First-principles data

Within r2SCAN, LiInW2O8 in C2/c is found to have a lattice thermal conductivity along the most conductive direction at 300 K (BTE, r2SCAN) of 5.41 W m-1 K-1.